Relaxed structures from a DFT study of interstitial Pt in InAl3As4 (P-43m)

They can include metastable forms and reference structures, such as a clean host or a free molecule. Learned potentials proposed many of the starting structures, and made any amorphous part.

A periodic cell (Al18As24In6Pt), relaxed in r2SCAN with forces of up to 0.13 eV/Å left:
49
Lattice="-5.7807 -5.7807 5.7807 -5.7807 5.7807 5.7807 -5.7807 0 -11.5614" pbc="T T T"
As -10.02 -1.468 -7.274
As -7.274 1.511 -7.307
In -5.796 -0.074 -5.871
Al -8.667 -2.885 -5.777
Al -8.654 2.881 -5.795
In -11.477 5.703 -5.773
As -10.055 -4.269 -4.285
As -13.051 -1.482 -4.274
As -7.291 -1.496 -4.285
As -10.054 1.516 -4.296
As -4.45 1.481 -4.295
As -13.045 4.282 -4.265
Al -11.563 -2.886 -2.912
Al -5.791 -2.888 -2.918
Al -2.909 -0.063 -2.877
Al -14.416 0.013 -2.886
Al -8.666 0.023 -2.915
Al -11.552 2.882 -2.894
As -7.291 -4.267 -1.555
As -4.268 -1.551 -1.506
As -10.075 -1.47 -1.545
As -13.056 1.519 -1.492
As -7.292 1.517 -1.523
As -10.017 4.252 -1.537
Al -8.691 -2.844 -0.083
In -5.704 0.049 -0.089
In -11.557 0.008 0
Al -8.662 2.87 -0.001
As -13.078 -1.487 1.478
As -7.264 -1.306 1.472
As -10.067 1.522 1.495
As -4.268 1.515 1.502
As -7.284 4.233 1.503
Pt -7.846 -3.689 2.063
Al -11.592 -2.84 2.903
Al -5.701 -2.847 2.907
Al -14.446 0.011 2.864
Al -8.704 0.045 2.922
Al -2.873 0.022 2.871
Al -5.782 2.868 2.882
As -10.088 -1.462 4.302
As -7.278 1.519 4.291
As -7.266 -4.3 4.445
Al -8.693 -2.84 5.805
In -5.777 0.007 5.774
In -11.619 0.077 5.846
Al -8.638 2.894 5.798
As -9.999 1.516 7.3
As -10.02 -1.533 10.017

A periodic cell (Al18As24In6Pt, charge -2), relaxed in r2SCAN:
49
Lattice="-5.7807 -5.7807 5.7807 -5.7807 5.7807 5.7807 -5.7807 0 -11.5614" pbc="T T T"
As -7.257 1.524 -7.373
Al -8.711 -2.867 -5.899
Al -8.666 2.89 -5.856
In -5.762 0.034 -5.814
As -7.319 -1.524 -4.394
As -10.063 -4.253 -4.345
As -9.993 1.445 -4.33
As -12.829 4.128 -4.153
Al -11.538 -2.857 -2.953
Al -8.611 -0.01 -2.925
Al -11.405 2.741 -2.79
Al -2.908 0.05 -2.658
As -4.482 -1.677 -1.74
As -10.013 -1.52 -1.554
As -7.342 -4.345 -1.532
As -13.061 1.45 -1.517
As -7.267 1.543 -1.53
As -10.008 4.249 -1.47
In -11.552 -0.062 -0.051
In -5.685 0.032 -0.099
Al -8.658 -2.896 -0.004
Pt -2.897 -0.006 -0.038
Al -8.613 2.92 0.043
As -7.262 -1.413 1.404
As -10.052 1.449 1.427
As -10.042 -4.27 1.528
As -13.083 -1.516 1.466
As -4.407 1.696 1.576
As -7.332 4.408 1.554
Al -2.804 0.057 2.62
Al -5.621 -2.711 2.696
Al -11.72 2.732 2.707
Al -14.501 -0.017 2.838
Al -11.555 -2.857 2.861
Al -8.65 0.019 2.883
Al -5.88 3.035 2.959
As -7.075 -4.051 4.067
As -4.18 -1.37 4.138
As -10.024 -1.515 4.262
As -7.336 1.585 4.29
In -5.869 -5.736 5.733
Al -8.636 -3.045 5.716
In -5.787 0.01 5.686
Al -8.646 3.182 5.716
In -11.519 0.015 5.777
As -7.283 -1.512 7.203
As -9.958 1.597 7.158
Al -8.668 0.02 8.576
As -10.051 -1.428 10.046

A periodic cell (Al18As24In6Pt), relaxed in r2SCAN with forces of up to 0.14 eV/Å left:
49
Lattice="-5.7807 -5.7807 5.7807 -5.7807 5.7807 5.7807 -5.7807 0 -11.5614" pbc="T T T"
As -7.32 1.53 -7.283
In -5.684 0.078 -5.897
Al -8.688 -2.872 -5.801
In -11.565 0.006 -5.766
Al -8.68 2.887 -5.752
As -10.29 -4.329 -4.329
As -7.236 -1.278 -4.322
As -10.09 1.532 -4.263
Pt -8.103 -3.465 -3.466
Al -11.618 -2.86 -2.89
Al -5.767 -2.869 -2.869
Al -14.458 0.031 -2.881
Al -2.92 0.026 -2.881
Al -8.691 0.058 -2.871
Al -11.591 2.902 -2.886
Al -5.818 2.888 -2.875
As -10.054 -1.503 -1.506
As -4.282 -1.484 -1.486
As -13.074 1.516 -1.505
As -7.305 1.532 -1.464
As -10.036 4.258 -1.521
As -7.239 -4.311 -1.275
In -11.57 0.021 0.018
In -5.798 0.005 0.005
Al -8.678 2.903 0.04
Al -8.68 -2.853 0.067
As -10.082 -4.251 1.529
As -13.066 -1.513 1.503
As -7.293 -1.462 1.544
As -1.547 -1.503 1.527
As -10.052 1.516 1.529
As -4.299 1.512 1.507
As -7.306 4.278 1.551
Al -5.803 -2.873 2.906
Al -14.459 -0.019 2.88
Al -8.671 0.035 2.918
Al -2.916 0.023 2.899
Al -5.802 2.872 2.908
As -7.308 -4.266 4.275
As -10.034 -1.534 4.259
As -4.293 -1.487 4.279
As -7.301 1.519 4.321
As -4.254 4.244 4.25
In -5.859 5.658 5.672
Al -8.675 -2.896 5.801
In -11.475 -0.118 5.849
Al -8.706 2.898 5.806
As -7.32 -1.469 7.283
As -10.08 1.517 7.313

A periodic cell (Al36As48In12Pt, charge +2), relaxed in r2SCAN:
97
Lattice="5.7807 11.5614 5.7807 5.7807 5.7807 -11.5614 -5.7807 11.5614 -5.7807" pbc="T T T"
As 0.973 18.854 -15.877
Al 0.017 14.443 -14.456
As 1.49 15.844 -13.054
As 4.318 18.93 -13.008
As 4.284 24.655 -13.041
Al 2.872 8.678 -11.551
Al 2.905 14.442 -11.577
Al -2.872 14.459 -11.564
In 5.797 11.582 -11.528
In 0.01 17.38 -11.548
Al 2.87 20.284 -11.509
In 5.785 23.143 -11.54
As 4.207 10.13 -10.067
As 1.511 13.069 -10.092
As -1.489 15.846 -10.066
As 4.269 15.845 -10.073
As 7.301 13.083 -10.03
As 1.515 18.858 -10.032
As 4.282 21.643 -10.037
Al 2.876 5.794 -8.664
Al 0.023 8.689 -8.656
Al 0.035 14.455 -8.733
Al 5.785 14.468 -8.662
Al 8.646 17.336 -8.694
Al 2.911 17.351 -8.672
Al 5.773 20.234 -8.668
Al 2.894 23.131 -8.654
Al 5.594 8.806 -8.557
Al 2.855 11.603 -8.646
Al 8.661 11.602 -8.615
Al 0.013 20.239 -8.649
As -1.436 13.035 -7.367
As 1.506 10.077 -7.258
As 7.26 10.079 -7.26
As 4.276 13.089 -7.287
As 1.543 15.793 -7.309
As 7.286 15.847 -7.28
As 4.277 18.849 -7.286
As 1.512 21.621 -7.269
As 7.287 21.61 -7.295
As 4.281 24.642 -7.291
As 4.215 7.287 -7.228
Al -2.694 14.531 -5.946
In 0.095 17.367 -5.875
In 0.01 5.78 -5.783
In 0.013 11.588 -5.752
In 5.768 11.597 -5.753
Al 2.928 14.456 -5.757
Al 8.653 14.451 -5.772
In 5.791 17.358 -5.776
Al 2.894 20.223 -5.783
In 5.78 23.117 -5.802
Al 2.869 8.698 -5.732
As 1.522 7.259 -4.264
As -1.436 9.994 -4.292
As 4.294 10.056 -4.254
As 1.547 13.066 -4.256
As 7.291 13.078 -4.252
As 4.301 15.85 -4.268
As 10.041 15.829 -4.253
As 1.514 18.821 -4.258
As 7.292 18.859 -4.264
As 4.295 21.599 -4.29
As -1.414 15.879 -4.153
Pt -2.728 13.731 -3.638
Al 0.032 2.878 -2.894
Al -2.872 5.762 -2.879
Al 2.909 5.766 -2.898
Al 0.033 8.619 -2.877
Al 2.928 11.561 -2.872
Al 5.793 14.463 -2.877
Al 2.933 17.341 -2.875
Al 0 20.215 -2.905
Al 2.909 23.108 -2.936
Al -2.738 11.407 -2.814
Al 0.163 14.483 -2.827
As 1.508 4.278 -1.478
As -1.491 7.274 -1.503
As 4.263 7.276 -1.493
As 1.543 10.026 -1.524
As 4.29 13.081 -1.497
As 7.298 15.84 -1.498
As 4.301 18.861 -1.507
As 1.561 21.573 -1.545
As 1.581 15.884 -1.431
Al 2.912 8.671 0.029
In 0.085 11.494 0.017
In 5.791 11.573 0.002
Al 2.938 14.454 0.034
Al 2.908 20.197 0.013
As 4.293 10.068 1.509
As 1.499 13.085 1.496
As 7.31 13.071 1.502
As 4.315 15.839 1.527
As 1.528 18.844 1.526
As 4.228 13.098 4.229
In 5.645 11.394 5.568

A periodic cell (Al36As48In12Pt), relaxed in r2SCAN:
97
Lattice="5.7807 11.5614 5.7807 5.7807 5.7807 -11.5614 -5.7807 11.5614 -5.7807" pbc="T T T"
Al 2.882 17.341 -14.445
As 4.209 13.137 -13.128
As 1.474 15.868 -13.071
As 4.255 18.868 -13.073
As 4.245 24.658 -13.09
Al -2.886 14.442 -11.557
Al 2.859 14.498 -11.566
In -0.041 17.394 -11.598
In 5.77 17.369 -11.569
Al 2.885 20.248 -11.555
In 5.756 23.163 -11.574
In 5.772 5.794 -11.545
In 0.036 11.536 -11.518
As 4.473 10.133 -10.121
As 1.5 13.127 -10.052
As -1.515 15.869 -10.082
As 4.27 15.857 -10.067
As 1.484 18.863 -10.07
As 4.264 21.646 -10.071
As 7.273 24.648 -10.061
Pt 2.214 9.376 -9.359
Al 5.814 8.688 -8.671
Al 2.898 11.635 -8.662
Al 8.659 11.566 -8.681
Al -0.013 14.501 -8.693
Al 5.774 14.461 -8.689
Al 2.859 17.35 -8.696
Al 5.772 20.259 -8.703
Al 2.894 23.139 -8.661
Al 5.773 26.004 -8.657
As 4.224 7.337 -7.331
As 7.293 10.074 -7.271
As -1.571 13.135 -7.343
As 4.277 13.102 -7.274
As 7.274 15.841 -7.302
As 1.49 15.858 -7.284
As 4.214 18.907 -7.341
As 1.486 21.644 -7.292
As 7.276 21.627 -7.326
As 4.288 24.615 -7.263
As 1.425 10.115 -7.091
In 5.657 17.321 -5.901
In 0.007 5.794 -5.783
In 5.776 11.575 -5.779
In -0.126 11.706 -5.752
Al -2.919 14.481 -5.776
Al 2.867 14.463 -5.777
Al 8.657 14.465 -5.777
In -0.015 17.371 -5.786
Al 8.674 20.229 -5.841
Al 2.854 20.26 -5.78
Al 2.88 8.683 -5.739
As 1.503 7.285 -4.251
As -1.523 10.078 -4.285
As 4.282 10.073 -4.265
As -4.261 13.068 -4.269
As 1.488 13.095 -4.259
As 7.285 13.078 -4.27
As 4.255 15.844 -4.281
As 10.066 15.822 -4.273
As -1.512 15.854 -4.286
As 7.218 18.663 -4.321
As 1.494 18.863 -4.271
As 4.233 21.627 -4.275
Al 2.889 5.777 -2.892
Al -0.004 8.703 -2.913
Al 5.778 8.687 -2.889
Al 2.875 11.565 -2.895
Al -0.015 14.479 -2.878
Al 5.777 14.466 -2.898
Al 2.873 17.346 -2.892
Al 8.662 17.298 -2.89
Al 5.717 20.228 -2.874
Al -0.012 20.252 -2.897
Al 2.85 23.122 -2.902
As 1.491 4.292 -1.518
As 4.26 7.306 -1.519
As 1.489 10.072 -1.505
As 4.246 13.096 -1.529
As 7.281 15.82 -1.486
As 1.483 15.861 -1.498
As 4.246 18.841 -1.494
As 1.486 21.628 -1.498
In 0.025 5.927 -0.129
Al 2.895 8.697 -0.007
In 5.765 11.601 -0.019
Al 2.877 14.47 -0.005
Al 2.876 20.243 -0.002
As 1.513 7.313 1.494
As 4.278 10.082 1.487
As 1.503 13.081 1.501
As 7.273 13.084 1.504
As 4.274 15.847 1.493
Al 2.881 11.564 2.88
Al 5.768 14.461 2.884
Al 2.869 17.342 2.855
As 4.277 13.059 4.258

A periodic cell (Al36As48In12Pt, charge -2), relaxed in r2SCAN:
97
Lattice="5.7807 11.5614 5.7807 5.7807 5.7807 -11.5614 -5.7807 11.5614 -5.7807" pbc="T T T"
Al 0.012 14.453 -14.451
As 1.501 15.843 -13.089
Al 2.829 14.449 -11.566
Al -2.868 14.458 -11.564
In 0.021 17.35 -11.564
Al 2.966 20.149 -11.575
Al 2.893 8.665 -11.545
In -0.013 11.563 -11.539
As -1.482 15.838 -10.066
As 1.497 18.874 -10.055
As 4.262 21.638 -10.072
As 4.265 10.042 -10.042
As 1.492 13.047 -10.037
As 4.07 15.837 -10.039
Al 5.802 8.668 -8.667
Al -2.891 11.554 -8.663
Al 2.891 11.55 -8.652
Al 0.009 14.455 -8.658
Al 5.698 14.497 -8.718
Al 2.81 17.353 -8.662
Al 5.77 20.307 -8.667
Al 2.885 23.104 -8.677
Al -0.003 8.678 -8.649
As 4.275 7.288 -7.293
As 7.329 9.992 -7.255
As 1.498 10.058 -7.265
As -1.509 13.069 -7.286
As 4.273 13.06 -7.281
As 1.475 15.851 -7.25
As 4.263 18.863 -7.314
As 1.513 21.613 -7.297
As 7.291 21.639 -7.252
As 4.275 24.624 -7.296
As 7.274 15.843 -7.105
In 0.025 5.781 -5.795
Al -2.888 8.672 -5.768
Al 2.904 8.674 -5.773
In -5.767 11.583 -5.769
In 0.001 11.568 -5.759
In 5.832 11.556 -5.814
Al -2.883 14.449 -5.76
Al 2.885 14.456 -5.788
Al 2.884 20.223 -5.784
Al 8.677 14.45 -5.729
In -0.028 17.337 -5.73
In 5.745 17.386 -5.741
As 1.527 7.266 -4.289
As -1.524 10.062 -4.282
As 4.313 10.07 -4.31
As 1.51 13.095 -4.286
As 4.265 15.832 -4.268
As 10.089 15.841 -4.262
As 1.534 18.832 -4.267
As 4.266 21.607 -4.27
As -4.239 13.055 -4.241
As 7.293 13.051 -4.25
As -1.471 15.774 -4.236
As 7.285 18.867 -4.244
Al -0.001 8.669 -2.953
Al 2.903 11.573 -2.975
Al 0.016 2.885 -2.888
Al -2.878 5.779 -2.879
Al 2.912 5.768 -2.891
Al 5.776 8.675 -2.9
Al 5.777 14.442 -2.898
Al -2.875 17.262 -2.878
Al 2.887 17.323 -2.894
Al 8.68 17.334 -2.894
Al 0.054 20.23 -2.882
Al -2.815 11.591 -2.817
Al -0.012 14.368 -2.817
As 1.528 10.057 -1.713
As 1.522 4.261 -1.516
As -1.509 7.312 -1.511
As 4.285 7.278 -1.511
As 4.247 13.082 -1.519
As 7.294 15.825 -1.518
As 1.49 15.857 -1.519
As 4.267 18.843 -1.504
As -1.529 18.87 -1.529
As 1.523 21.622 -1.473
As -1.345 12.908 -1.347
Al 2.847 8.712 -0.088
In -0.027 5.746 -0.029
In 5.82 11.605 -0.036
Al 2.895 14.526 -0.01
In -0.015 17.36 -0.015
In 0.337 11.229 0.334
As 1.515 7.094 1.515
As 4.46 10.064 1.497
As 7.318 13.086 1.504
As 1.52 13.275 1.52
As 4.311 15.859 1.508
As 1.51 18.838 1.51
Pt 1.894 9.66 1.886
Al 2.844 11.636 2.842
As 4.28 13.079 4.279

A periodic cell (Al36As48In12Pt, charge -1, atomic moments summing to 0.4 μB), relaxed in r2SCAN:
97
Lattice="5.7807 11.5614 5.7807 5.7807 5.7807 -11.5614 -5.7807 11.5614 -5.7807" pbc="T T T"
Al 0.014 14.449 -14.444
As 1.504 15.84 -13.073
Al 2.848 14.444 -11.562
Al -2.866 14.453 -11.558
In 0.016 17.349 -11.56
Al 2.955 20.165 -11.56
Al 2.896 8.665 -11.536
In -0.004 11.562 -11.544
As -1.48 15.833 -10.059
As 1.507 18.861 -10.051
As 4.276 21.632 -10.066
As 4.278 10.042 -10.039
As 1.504 13.049 -10.034
As 4.143 15.819 -10.03
Al 2.9 5.768 -8.667
Al 5.806 8.663 -8.66
Al -2.883 11.549 -8.662
Al 2.893 11.542 -8.652
Al 0.012 14.448 -8.656
Al 5.702 14.452 -8.668
Al 2.839 17.345 -8.66
Al 0.008 20.231 -8.672
Al 5.778 20.286 -8.662
Al 2.896 23.104 -8.669
Al 0.003 8.673 -8.646
As 4.277 7.287 -7.29
As 7.328 10.002 -7.254
As 1.504 10.052 -7.262
As 4.268 13.038 -7.258
As -1.507 13.067 -7.284
As 1.494 15.839 -7.256
As 4.258 18.869 -7.31
As 1.515 21.615 -7.289
As 7.297 21.628 -7.255
As 4.28 24.623 -7.29
As 7.271 15.85 -7.123
In 0.02 5.781 -5.785
Al -2.882 8.668 -5.766
Al 2.906 8.668 -5.77
In 5.832 11.547 -5.787
In -5.755 11.567 -5.757
In 0.005 11.568 -5.764
Al -2.878 14.444 -5.756
Al 2.891 14.45 -5.773
Al 2.887 20.23 -5.775
Al 8.685 14.444 -5.737
In -0.004 17.328 -5.731
In 5.737 17.4 -5.746
As 1.529 7.268 -4.276
As -1.51 10.059 -4.279
As 4.307 10.058 -4.289
As 1.513 13.081 -4.274
As 4.274 15.836 -4.268
As 10.084 15.835 -4.259
As 1.535 18.836 -4.259
As 4.279 21.608 -4.269
As -4.235 13.053 -4.236
As 7.301 13.055 -4.246
As -1.471 15.784 -4.237
As 7.29 18.859 -4.243
Al 0.025 2.885 -2.885
Al -2.882 5.773 -2.883
Al 2.911 5.761 -2.888
Al 0.001 8.664 -2.934
Al 2.903 11.564 -2.943
Al 5.786 14.45 -2.894
Al -2.869 17.279 -2.871
Al 2.894 17.324 -2.884
Al 0.044 20.226 -2.875
Al -2.826 11.572 -2.827
Al 0.001 14.385 -2.826
As 1.534 10.038 -1.638
As 1.525 4.261 -1.503
As -1.516 7.308 -1.517
As 4.305 7.258 -1.513
As 4.252 13.089 -1.524
As 7.296 15.826 -1.504
As 1.497 15.851 -1.506
As 4.273 18.842 -1.5
As -1.521 18.865 -1.522
As 1.525 21.616 -1.478
As -1.376 12.94 -1.376
Al 2.891 8.667 -0.077
In -0.04 5.75 -0.04
In 5.816 11.619 -0.045
Al 2.899 14.506 -0.003
In -0.007 17.359 -0.008
In 0.232 11.339 0.231
As 1.507 7.119 1.506
As 4.439 10.073 1.492
As 7.319 13.078 1.51
As 1.536 13.208 1.535
As 4.308 15.848 1.514
As 1.513 18.84 1.513
Pt 1.902 9.654 1.902
Al 2.895 11.635 2.89
As 4.303 13.085 4.303

A periodic cell (Al36As48In12Pt, charge +1, atomic moments summing to 0.6 μB), relaxed in r2SCAN:
97
Lattice="5.7807 11.5614 5.7807 5.7807 5.7807 -11.5614 -5.7807 11.5614 -5.7807" pbc="T T T"
As 1.105 18.831 -15.903
As 1.485 15.848 -13.057
As 4.272 24.657 -13.047
As 4.34 18.892 -12.939
Al -2.88 14.46 -11.565
Al 2.9 14.454 -11.575
In -0.005 17.383 -11.56
In 5.781 23.134 -11.558
In 5.778 11.577 -11.537
Al 2.874 20.27 -11.504
As 4.22 10.107 -10.062
As 1.513 13.077 -10.084
As -1.497 15.849 -10.066
As 4.28 15.841 -10.071
As 7.282 13.087 -10.043
As 1.499 18.858 -10.034
As 4.28 21.648 -10.036
Al 0.014 8.683 -8.665
Al 2.858 11.588 -8.658
Al 0.02 14.456 -8.725
Al 5.774 14.458 -8.659
Al 2.908 17.349 -8.684
Al 8.657 17.337 -8.682
Al 5.774 20.234 -8.671
Al 2.889 23.131 -8.655
Al 5.789 26.008 -8.679
Al 5.647 8.746 -8.613
Al 8.658 11.608 -8.638
As -1.471 13.058 -7.362
As 4.216 7.3 -7.253
As 1.492 10.078 -7.267
As 7.282 10.055 -7.288
As 4.27 13.073 -7.286
As 1.541 15.804 -7.322
As 7.279 15.845 -7.283
As 4.272 18.851 -7.292
As 1.505 21.622 -7.275
As 7.286 21.611 -7.294
As 4.276 24.644 -7.292
Al -2.77 14.52 -5.91
In 0.107 17.384 -5.884
Al 2.861 8.691 -5.752
In -0.015 11.593 -5.763
In 5.78 11.571 -5.779
Al 2.909 14.449 -5.769
Al 8.643 14.447 -5.768
In 5.784 17.356 -5.781
Al 2.9 20.235 -5.786
Al 8.658 20.234 -5.773
In 5.786 23.128 -5.799
As 1.514 7.265 -4.27
As -1.459 9.997 -4.29
As 4.281 10.064 -4.278
As 1.522 13.072 -4.267
As 7.279 13.063 -4.262
As 4.29 15.84 -4.281
As 10.036 15.82 -4.267
As 1.528 18.84 -4.272
As 7.291 18.854 -4.267
As 4.296 21.612 -4.293
As -1.419 15.962 -4.23
Pt -2.556 13.736 -3.61
Al -2.879 5.766 -2.886
Al 2.898 5.77 -2.897
Al 0.022 8.627 -2.887
Al 5.777 8.687 -2.882
Al 2.908 11.563 -2.891
Al 0.069 14.468 -2.864
Al 5.782 14.452 -2.888
Al 2.914 17.332 -2.888
Al 8.661 17.345 -2.887
Al -0.005 20.211 -2.915
Al 2.904 23.113 -2.933
Al -2.777 11.435 -2.828
As 1.553 21.566 -1.554
As 1.491 4.286 -1.497
As -1.504 7.284 -1.509
As 4.269 7.282 -1.51
As 1.542 10.021 -1.529
As 4.271 13.077 -1.509
As 7.289 15.832 -1.508
As 1.539 15.861 -1.474
As 4.288 18.851 -1.521
Al 2.91 8.661 0.017
In 0.106 11.481 0.033
In 5.782 11.575 -0.006
Al 2.913 14.458 0.012
In 5.787 17.341 -0.01
Al 2.905 20.195 0.004
As 4.284 10.068 1.501
As 1.512 13.081 1.507
As 7.3 13.072 1.499
As 4.298 15.839 1.51
As 1.518 18.843 1.517
Al 5.795 14.441 2.882
As 4.244 13.085 4.244
In 5.675 11.402 5.605

A periodic cell (Al18As24In6Pt, charge +2), relaxed in r2SCAN with forces of up to 0.10 eV/Å left:
49
Lattice="-5.7807 -5.7807 5.7807 -5.7807 5.7807 5.7807 -5.7807 0 -11.5614" pbc="T T T"
Al -8.654 -0.079 -8.606
As -10.045 -1.573 -7.26
As -7.302 1.483 -7.26
In -5.795 -0.041 -5.764
Al -8.685 -2.919 -5.716
Al -8.633 2.823 -5.678
As -10.062 -4.327 -4.25
As -7.3 -1.525 -4.251
As -10.111 1.441 -4.261
As -12.877 -1.421 -4.169
As -13.096 4.222 -4.244
Al -8.696 -0.035 -2.886
Al -2.933 0.014 -2.889
Al -11.57 2.856 -2.88
Al -5.787 2.873 -2.902
Al -11.485 -2.945 -2.791
As -7.308 -4.286 -1.493
As -10.02 -1.529 -1.453
As -4.284 -1.514 -1.526
As -7.359 1.545 -1.541
As -10.095 4.254 -1.512
As -13.065 1.5 -1.444
As -15.809 -1.438 -1.273
In -5.968 -0.103 -0.176
Al -8.663 -2.922 0.043
In -11.568 -0.055 0.014
Al -8.746 2.885 0
In -0.16 0.07 0.088
As -10.083 -4.293 1.506
As -13.069 -1.518 1.541
As -4.353 1.295 1.509
As -10.098 1.486 1.495
As -7.366 4.292 1.472
As -7.307 -1.499 1.552
Al -5.928 2.815 2.747
Al -5.794 -2.878 2.905
Al -14.46 -0.033 2.925
Al -8.71 0.018 2.881
Al -11.589 2.859 2.893
As -7.334 -4.242 4.285
As -10.105 -1.493 4.253
As -7.346 1.535 4.287
In -5.759 0.034 5.638
Al -8.835 -2.939 5.729
In -11.602 -0.023 5.772
Al -8.727 2.913 5.8
As -10.132 1.534 7.253
Pt -9.26 -2.296 8.167
Al -8.686 0.159 8.631

A periodic cell (Al18As24In6Pt, charge +2), relaxed in r2SCAN:
49
Lattice="-5.7807 -5.7807 5.7807 -5.7807 5.7807 5.7807 -5.7807 0 -11.5614" pbc="T T T"
Al -8.481 -0.028 -8.682
As -10.037 -1.376 -7.266
As -7.053 1.483 -7.301
As -10.048 4.161 -7.251
Pt -9.984 1.461 -7.222
Al -8.601 -2.849 -5.788
In -5.657 -0.077 -5.764
Al -8.412 2.918 -5.769
In -11.564 5.752 -5.746
As -9.968 1.497 -4.427
As -9.967 -4.304 -4.338
As -7.213 -1.525 -4.286
As -13.058 -1.569 -4.178
Al -11.539 2.862 -2.964
Al -11.402 -2.9 -2.92
Al -14.456 -0.031 -2.881
Al -8.601 -0.046 -2.944
Al -5.789 -2.909 -2.842
Al -2.917 0.006 -2.821
Al -5.755 2.855 -2.842
As -13.055 1.503 -1.55
As -10.014 4.218 -1.57
As -7.29 -4.293 -1.465
As -9.997 -1.482 -1.521
As -7.309 1.507 -1.495
As -4.343 -1.467 -1.436
Al -8.677 -2.906 0.018
In -11.531 0.025 -0.043
Al -8.695 2.871 0.017
In -5.906 -0.042 0.067
As -10.038 -4.286 1.538
As -12.949 -1.472 1.537
As -10.091 1.508 1.518
As -7.378 -1.513 1.578
As -4.339 1.481 1.65
As -7.357 4.268 1.558
Al -8.827 -0.059 2.924
Al -14.402 -0.013 2.886
Al -5.863 -2.839 2.959
Al -6.005 2.827 2.991
As -7.578 1.492 4.341
As -7.309 -4.275 4.366
As -10.107 -1.557 4.395
In -6.058 -0.001 5.805
Al -8.686 -2.899 5.891
In -11.617 -0.016 5.86
Al -8.843 2.905 5.871
As -7.279 4.215 7.247
As -10.144 1.495 7.405

A periodic cell (Al18As24In6Pt, charge +2), relaxed in r2SCAN with forces of up to 0.12 eV/Å left:
49
Lattice="-5.7807 -5.7807 5.7807 -5.7807 5.7807 5.7807 -5.7807 0 -11.5614" pbc="T T T"
As -7.318 1.482 -7.267
Al -8.883 -2.734 -5.786
In -5.739 0.024 -5.817
Al -8.726 2.84 -5.781
As -10.165 -4.28 -4.283
As -7.279 -1.456 -4.287
As -13.1 -1.48 -4.231
As -10.103 1.495 -4.234
As -13.094 4.228 -4.214
Al -11.633 -2.885 -2.853
Al -8.685 0.024 -2.865
Al -2.84 0.012 -2.907
Al -5.719 2.844 -2.9
Al -14.51 -0.036 -2.806
Al -11.569 2.886 -2.806
As -7.247 -4.255 -1.629
As -10.055 -1.525 -1.546
As -4.207 -1.472 -1.498
As -7.245 1.488 -1.525
As -10.046 4.252 -1.476
As -13.15 1.554 -1.323
Al -8.666 -2.882 -0.057
In -11.459 -0.09 0.039
In -5.752 -0.006 -0.013
Al -8.584 2.901 -0.038
As -7.253 -1.541 1.445
As -10.005 -4.286 1.47
As -13.066 -1.595 1.499
As -9.925 1.499 1.484
As -4.27 1.506 1.488
Pt -13.166 1.624 1.484
As -7.247 4.308 1.465
Al -5.803 -2.913 2.876
Al -14.5 -0.106 2.853
Al -8.596 -0.052 2.872
Al -2.908 0.011 2.88
Al -11.386 2.938 2.851
Al -5.779 2.874 2.86
As -9.996 -1.539 4.228
As -4.381 -1.425 4.227
As -7.269 -4.277 4.298
As -7.296 1.514 4.258
As -4.316 4.227 4.301
In -11.455 -0.051 5.734
Al -8.661 -2.895 5.795
In -5.846 0.026 5.81
Al -8.657 2.877 5.787
In -5.838 5.694 5.785
As -10.043 1.506 7.3

A periodic cell (Al36As48In12Pt), relaxed in r2SCAN with forces of up to 0.12 eV/Å left:
97
Lattice="5.7807 11.5614 5.7807 5.7807 5.7807 -11.5614 -5.7807 11.5614 -5.7807" pbc="T T T"
As 1.314 18.782 -15.896
Al 0.009 14.448 -14.455
Al 2.884 17.288 -14.447
As 1.488 15.834 -13.051
As 4.271 24.655 -13.063
As 4.333 18.793 -12.88
Al 2.897 8.664 -11.561
In 0.02 11.565 -11.586
In 5.777 11.568 -11.551
Al 2.897 14.447 -11.575
Al -2.878 14.451 -11.565
In -0.006 17.369 -11.569
Al 2.898 20.23 -11.515
As 4.257 10.069 -10.059
As 1.527 13.059 -10.074
As 7.279 13.084 -10.051
As -1.497 15.842 -10.068
As 4.295 15.823 -10.074
As 1.495 18.851 -10.034
As 4.286 21.634 -10.042
Al 2.897 5.777 -8.671
Al 0.02 8.677 -8.67
Al 5.739 8.666 -8.678
Al 2.875 11.55 -8.664
Al 0.007 14.434 -8.715
Al 5.776 14.448 -8.664
Al 2.916 17.334 -8.704
Al 5.786 20.223 -8.68
Al 2.895 23.121 -8.664
As 4.243 7.303 -7.28
As 7.327 10.015 -7.323
As 1.476 10.081 -7.26
As 4.289 13.046 -7.299
As -1.509 13.073 -7.347
As 1.566 15.78 -7.344
As 7.287 15.835 -7.285
As 4.277 18.843 -7.305
As 1.508 21.616 -7.285
As 7.297 21.602 -7.299
As 4.275 24.633 -7.297
Al -2.897 14.462 -5.851
In 0.138 17.382 -5.923
Al 2.87 8.68 -5.78
In 5.817 11.532 -5.819
Al 2.93 14.426 -5.783
Al 8.662 14.448 -5.768
In 5.793 17.355 -5.788
Al 2.914 20.236 -5.792
In -0.04 11.616 -5.75
As 1.512 7.275 -4.282
As -1.499 10.022 -4.286
As 4.297 10.053 -4.306
As 7.287 13.048 -4.281
As 1.552 13.07 -4.274
As 4.297 15.833 -4.292
As 10.054 15.827 -4.278
As -1.426 16.042 -4.348
As 1.54 18.844 -4.292
As 7.301 18.849 -4.272
As 4.31 21.612 -4.304
Pt -2.217 13.805 -3.574
Al 2.893 5.768 -2.901
Al -0.001 8.64 -2.908
Al 5.776 8.68 -2.893
Al 2.927 11.552 -2.916
Al 5.791 14.44 -2.901
Al 0.065 14.464 -2.881
Al 2.909 17.325 -2.903
Al 0.007 20.207 -2.92
Al 2.916 23.108 -2.929
As 1.56 10.004 -1.555
As 1.55 21.568 -1.558
As 1.484 4.292 -1.519
As -1.51 7.279 -1.517
As 4.276 7.286 -1.527
As 4.277 13.069 -1.52
As 7.295 15.823 -1.517
As 1.524 15.855 -1.491
As 4.286 18.842 -1.531
In -0.041 23.006 -0.126
Al 2.912 8.647 0.004
In 0.131 11.451 0.026
In 5.789 11.57 -0.009
Al 2.903 14.448 -0.006
In 5.792 17.338 -0.019
In -0.008 17.35 -0.006
Al 2.91 20.2 -0.004
As 4.289 10.056 1.492
As 1.529 13.064 1.507
As 7.301 13.065 1.499
As 4.292 15.832 1.489
As 1.512 18.84 1.505
Al 2.901 5.813 2.884
Al 2.896 11.548 2.887
Al 5.79 14.445 2.877
Al 2.9 17.324 2.878
As 4.27 13.068 4.252
